## C4S6 (P21/c)
r2SCAN+D4 results
atomic volume: 19 Å³ per atom

## NbLaBa2O6 (C2/m), [010] axis strained uniaxially by -3%
HSE06+BSE results
remark: doubtful
exciton binding energy (lowest direct state): 0.645 eV
energy of the lowest optically active exciton: 4.314 eV
index of refraction n at a wavelength of 589 nm accounting for electron-hole attraction: 2.237